Task: estimate the DFT-r2SCAN result for aluminum at an interstitial site in ferroelectric orthorhombic HfO2.
Answer: shortest Al–O separation, defect charge +3 1.81 Å, shortest Al–O separation, defect charge +1 1.80 Å and shortest Al–O separation, defect charge -1 1.83 Å

Task: estimate the DFT-r2SCAN result for an O atom (bonded to 3 In; 3.33 Å from the defect) at an O vacancy holding two H (charge 0; as two H on metals; the missing O was bonded to 2 In, 1 Ga and 1 Zn; nearest metals In at 1.8 Å, Ga at 2.1 Å, Zn at 2.4 Å, In at 2.4 Å and In at 3.4 Å) in amorphous oxide with a metal composition of In:Ga:Zn = 2:3:1 (remark: not checked against measurements; a learned potential made the glass; with the core hole its sign may differ).
Answer: initial-state chemical shift of the O 1s binding energy from its mean in the defect-free film -0.81 eV and ΔE_B(O 1s, initial state) with respect to the same site in the defect-free cell -0.07 eV

Q: What does DFT-r2SCAN give for hexagonal ZnO (P63mc, hexagonal) (wurtzite-type, stretched along [10-10] with transverse and shear stresses relaxed to zero)?
A: The Zn-O bond length (most elongated bond of this type) under a tensile strain of 12.5% is 2.021 Å, the Zn-O bond length (most elongated bond of this type) under a tensile strain of 13.8% is 2.027 Å, the Zn-O bond length (most elongated bond of this type) under a tensile strain of 14.5% is 2.031 Å and the Zn-O bond length (most elongated bond of this type) under a tensile strain of 15% is 2.033 Å.

Task: estimate the r2SCAN-D4//PBE0-D3(BJ) result for the gas-phase reaction In(NMe2)(OH)2 → In(OH)2 + NMe2 (remark: not checked against measurements).
Answer: reaction enthalpy for bond cleavage at 298 K 189.5 kJ/mol

Task: estimate the r2SCAN+rVV10 result for a top Al atom (originally bonded to 3 O) carrying 3 Cl and 1 NH3 (the surface has 3 H on its O atoms) on clean amorphous Al2O3 surface (simulation cell with a 1.11 nm² cross-section parallel to the surface) (remark: a state may be metastable; one patch of a glass that a learned potential made).
Answer: Bader atomic charge of Al 2.52 e, total ligand charge from Bader analysis -2.51 e, displacement of the Al atom away from the surface 1.70 Å, smallest bond length linking the aluminum atom to the surface 1.79 Å and remaining surface coordination of the Al atom, ligands excluded 1

Task: estimate the ωB97M-V//ωB97X-D3(BJ) result for the gas-phase dissociation Ru(CO)5 → Ru(CO)4 + CO (remark: not checked against measurements).
Answer: bond dissociation energy at 0 K 1.28 eV

Task: estimate the HSE06 ΔSCF on r2SCAN+rVV10 geometries result for an O atom (bonded to 2 Si of the surface) of reacted N2O (split into N2 (with no bond to the surface) and O (on Si)) on chlorine-passivated Si(100)-2×1 surface with a single Cl on every dimer atom (areal coverage of 0.85 per square nanometer) (remark: other products may be lower).
Answer: O 1s BE (vs. E_vac of the adsorbate-free surface, one-point calibration to experiment) 537.03 eV

Task: estimate the HSE06 + Boltzmann transport with a constant relaxation time result for W2NiB2 (Immm) (r2SCAN structure, axes a < b < c) (remark: the same calculation in r2SCAN missed its lab check on Hall coefficients for a constant mean free path).
Answer: initial slope dρ_H/dB of the ordinary Hall resistivity for B ∥ a at 295 K (negative if electron-like) 10.5 ×10⁻¹⁰ m³/C, ordinary R_H (B ∥ b, B → 0, 295 K) -5.47 ×10⁻¹⁰ m³/C, 295 K low-field ordinary Hall coefficient (B along c, electrons negative, holes positive) 5.29 ×10⁻¹⁰ m³/C and direction-averaged initial slope dρ_H/dB of the ordinary Hall resistivity at 295 K (negative if electron-like) 3.45 ×10⁻¹⁰ m³/C

Task: estimate the DFT-r2SCAN result for strontium at the silicon position in tetragonal GeSi3 (P-4m2, tetragonal) (chemically ordered alloy, 2g lattice site, coordination shell of 2 Si and 2 Ge with mean radius 2.38 Å).
Answer: number of unpaired electrons per defect of charge 0 0.0, number of unpaired electrons per defect of charge -1 1, number of unpaired electrons per defect of charge -2 0.0 and μ_Sr in the PAW sphere at defect charge state q = -1 0.03 μB

Q: What does CCSD(T)//PBE0-D3(BJ) give for the gas-phase reaction Ga(GeH3)Cl2 → GaCl2 + GeH3 (remark: not checked against measurements)?
A: The reaction enthalpy for bond cleavage at 298 K is 283.6 kJ/mol.

Task: estimate the RPBE//rev-vdW-DF2 result for delta-Pd2Al3 (P-3m1) (remark: counts from a falsely ferromagnetic state of an element).
Answer: ΔH_f -0.8 eV per atom

Q: What does r2SCAN on r2SCAN+rVV10 geometries give for a free-standing (-111) film of 6 cation layers cut from monoclinic (P21/c) ZrO2 (bare, doped with 1 Al for Zr and 1 interstitial H per 44 Å² cell, dopants in the second cation layer) (remark: not checked against measurements)?
A: The solution energy (corundum and H2O consumed, monoclinic ZrO2 formed) is 0.885 eV per Al and the doping-induced change in the vacuum level difference (dopant-side surface minus opposite surface) is 0.16 eV.

Q: What does r2SCAN+rVV10//rev-vdW-DF2 give for CH2C(C)CH2(ads) on Ru(10-15) (remark: the same calculation in rev-vdW-DF2 missed its lab check)?
A: The energy of formation from CH4(g) and H2(g) is 2.38 eV.

Q: What does DFT-r2SCAN give for silicon at the titanium position in tetragonal TiAlN2 (I41/amd, tetragonal) (ordered alloy)?
A: The Bader charge on Si is 3.11 e, the Si magnetic moment is 0.01 μB, the relaxation volume is -3.5 Å³ and the shortest Si-N interatomic distance is 1.92 Å.

Q: What does DFT-r2SCAN give for cobalt at the gallium position in monoclinic InGaZnO4 (P2/m, monoclinic) (cation-ordered supercell, global-minimum configuration found per charge state) (remark: the supercell may bias an open shell's anisotropy; not checked against measurements)?
A: The slope of the defect formation energy versus biaxial strain in the (001) plane (tensile positive) for charge state 0 is 1 meV/% and the ∂E_form/∂ε for [100] uniaxial loading with free lateral relaxation, tensile strain positive, charge 0 is 11 meV/%.

Task: estimate the DFT-r2SCAN result for O vacancy with 2 added F atoms near the amorphous Al2O3/amorphous InGaZn4O7 interface (in the amorphous InGaZn4O7, 2.2 Å away from interface 1) (remark: one site in one model; not checked against measurements).
Answer: E_b relative to 2 free F atoms (positive if bound), at fixed charge q = 0 9.49 eV and energy released on binding 2 free F atoms, for E_F = E_CBM of amorphous InGaZn4O7 9.49 eV

Q: What does optB88-vdW//rev-vdW-DF2 give for CH2OH* dissociation to CHOH* + H* at the (110) surface of tungsten (remark: the same calculation in rev-vdW-DF2 missed its lab check)?
A: The E_TS − E_IS, with the adsorbed reactant as initial state is 0.53 eV.

Q: What does DFT-PBEsol give for a substrate-free layer, 1.06 nm thick, parallel to the (10-10) plane of hexagonal Co (P63/mmc, hexagonal) (10 atomic planes, both surfaces ending in Co 0.71 Å above the adjacent plane as cut)?
A: The relaxed interlayer distance between layers 1 and 2 from the top is 0.612 Å, the relaxed interlayer distance between layers 2 and 3 from the top is 1.435 Å and the relaxed interlayer distance between layers 3 and 4 from the top is 0.695 Å.

Q: What does harmonic transition-state theory on RPBE//rev-vdW-DF2 give for the dissociation step O2(a) → 2 O(a) over Rh(111) with a Cp ligand density of 1.9 nm⁻² (1.57 nm² of surface per periodic cell)?
A: The log₁₀ of the forward rate constant k_f (s⁻¹) at 200 °C is 12.1, the log₁₀ of the forward rate constant k_f (s⁻¹) at 300 °C is 12.3, the log₁₀ of the forward rate constant k_f (s⁻¹) at 400 °C is 12.4 and the lg(k_rev/s⁻¹) at 300 °C, site-normalised, unit coverages is -8.1.

Q: What does r2SCAN+rVV10 with HSE06 band edges + a hydrogenic model with r2SCAN's band mass give for Hf on Sb's site in rhombohedral Sb2Te3 (R-3m) (remark: an unsure finite-size correction; spin-orbit coupling matters here, and is left out; less sure for a partly filled d or f shell; this method missed its lab check)?
A: The transition level ε(+/0) measured from the VBM is 0.43 eV and the transition level ε(+/0) measured down from the CBM is 0.00 eV.

Task: estimate the r2SCAN+rVV10 result for wurtzite GaN with 8.33% Zn and 4.17% Nb on the cation sublattice (fully relaxed, single Ga42Zn4Nb2N48 SQS).
Answer: density (ρ) 6.103 g/cc, ω_eff,⊥ of the polar phonons (⊥ c) 538 1/cm and effective frequency of polar phonons polarised along c 512 1/cm

Task: estimate the RPBE//rev-vdW-DF2 result for an adlayer of Al(CH3) on Mo(111) (1.2 nm² cell) (remark: not checked against measurements).
Answer: integral formation energy per adsorbate at 10.0 nm⁻², Al(s)/CH4(g)/H2(g) references -0.12 eV and integral formation energy per adsorbate at 10.8 nm⁻², Al(s)/CH4(g)/H2(g) references 0.03 eV

Q: What does transition-state theory on rev-vdW-DF2//r2SCAN+rVV10 give for bis(ethylcyclopentadienyl)ruthenium adsorbed on a full inhibitor layer of butanoic acid (bound by nPrCOOH + NH2* → C4H7O2* + NH3; 4.3 per nm²) on amorphous Si3N4, surface groups: 4.3 NH2/nm² + 4.3 NH/nm² (cell footprint 1.16 nm²) (remark: not checked against measurements; one patch of a glass that a learned potential made; the slab has a lower form; with estimated vibrations)?
A: The Arrhenius activation energy of molecular desorption at 250 °C is 0.63 eV, the log10 of the rate constant for non-dissociative desorption in s⁻¹ at 150 °C is 10.7 and the log10 of the rate constant for non-dissociative desorption in s⁻¹ at 250 °C is 12.2.

Task: estimate the r2SCAN+rVV10 result for a 2-atom Ag cluster on α-cristobalite SiO2(101) with 4.9 F per nm² (lowest form found, unreacted with the surface) (remark: this method missed its lab check).
Answer: per-atom dissociation energy of the supported cluster into isolated adatoms 0.89 eV, ΔE for detaching one adatom to infinite separation on the surface 1.77 eV, formation energy per atom relative to the bulk metal 2.04 eV and E_bind per atom, free-atom reference (positive = stable) 1.13 eV

Task: estimate the DFT-r2SCAN result for the Σ99 (771)[1-10] symmetric tilt grain boundary in fcc Cu (remark: this method missed its lab check; may depend on the cell's size).
Answer: specific grain boundary energy 0.68 J m-2 and area-normalised excess volume 0.24 Å

Task: estimate the transition-state theory on optB88-vdW//r2SCAN+rVV10 result for the reaction MoO2Cl2 → MoO2Cl* + Cl* on hydroxylated monoclinic ZrO2(-111), with 4.5 bridging OH per nm² (1.33 nm² cell, gas at 10 Pa) (remark: r2SCAN+rVV10 missed its lab check on sticking probabilities; includes a rearrangement of the surface; other bonds change too; with estimated vibrations).
Answer: base-10 logarithm of the unimolecular rate constant from the adsorbed state in s⁻¹ at 250 °C 7.9

Task: estimate the HSE06 on r2SCAN geometries result for a Zn atom (neighbours O at 1.87, 1.93 and 2.12 Å; nearest metal In at 2.90 Å; 2.32 Å from the defect) at an O vacancy holding one H (charge 0; as H on metal; the missing O was bonded to 2 In and 2 Zn; nearest metals In at 2.0 Å, Zn at 2.1 Å, In at 2.2 Å, Zn at 2.3 Å and Zn at 3.0 Å) in amorphous In-Zn-O with In:Zn = 1:1 (remark: a learned potential made the glass; it may ionize in a larger cell; this form is never the stable one in HSE06).
Answer: local s spin magnetization inside the PAW sphere 0.028 electrons, p-orbital spin population in the atom's PAW sphere 0.039 electrons and d-projected spin population within the atomic PAW sphere 0.014 electrons

Task: estimate the r2SCAN+rVV10 result for 2H-WSe2 (P63/mmc) with 6.25% of the Se atoms replaced by As (2.0×10²¹ cm⁻³) (bulk layered crystal, periodic array of neutral dopants, at the undoped r2SCAN+rVV10 lattice, site symmetry 3m) (remark: not checked against measurements).
Answer: average bond length around As 2.531 Å, off-site displacement of the arsenic atom 0.06 Å and average nearest-neighbor distance of the replaced atom in the undoped crystal 2.533 Å

Task: estimate the scalar-relativistic Hartree-Fock result for a free pair of neutral helium and oxygen atoms (lowest-energy state found, classical scattering from the repulsive branch, as a function of c.m. collision energy) (remark: not checked against measurements).
Answer: transport cross section at 100 eV 0.553 Å², transport cross section at 300 eV 0.259 Å², transport cross section at 1000 eV 0.0835 Å² and transport cross section at 3000 eV 0.0214 Å²

Q: What does HSE06 on r2SCAN+rVV10 geometries give for vacancy-compensated Mg-doped ZrO2 in the antipolar Pbca structure, 3.12% Mg on cation sites, 1.56% V_O on O sites (fully relaxed, single Zr31MgO63 SQS) (remark: not checked against measurements)?
A: The energy of the highest filled state with respect to the polar Pca2_1 phase's, with the anions as the alignment reference is -0.10 eV and the E_CBM − E_CBM(polar Pca21 phase), aligned at the anions is -0.03 eV.

Q: What does r2SCAN-D4//ωB97X-D3(BJ) give for the gas-phase dissociative electron attachment e⁻ + AlCl(OSiMe3) → AlCl + OSiMe3⁻ (remark: not checked against measurements)?
A: The 0 K thermochemical threshold energy is 1.04 eV.

Task: estimate the DFT-r2SCAN result for a substrate-free layer, 0.69 nm thick, parallel to the (111) plane of cubic Al (Fm-3m, cubic) (thickness: 3 atomic layers, adsorbate: Cl (ordered, top side only), coverage: 7.3 atoms/nm²) (remark: not checked against measurements; partly reconstructed from the ideal cut; the adsorbed atoms are so close that they probably repel and overlap).
Answer: E_ads per Cl atom (vs. ½ Cl2, negative = exothermic, ZPE excluded) -1.61 eV